Simulation summary

chalcopyrite N₂NaP, (110) facet
functional: r²SCAN
surface formation energy: 1.55 J/m^2